Calculated properties

With DFT (r2SCAN), we obtain for Li$_{3}$P$_{11}$ (Cm) a calculated E$_{g}$ (direct) of 1.69 eV.

With hybrid DFT (HSE06), we obtain for C$_{12}$H$_{8}$CdI$_{2}$N$_{2}$ (C2/c) a calculated E$_{g}$ (direct) of 3.07 eV, a calculated electronic band gap E$_{g}$ with SOC included of 2.85 eV and a calculated smallest direct gap including spin–orbit coupling (SOC) of 2.88 eV.

Calculations on C$_{4}$H$_{16}$As$_{2}$N$_{2}$O$_{8}$ (P2$_{1}$/c) with hybrid DFT (HSE06) yield a calculated E$_{g}$ (direct) of 6.48 eV and a calculated electronic band gap E$_{g}$ with SOC included of 6.43 eV.

Calculations on Rb$_{3}$Ag$_{2}$SrF$_{9}$ (C2/m) with hybrid DFT (HSE06) yield a calculated E$_{g}$ (direct) of 0.80 eV.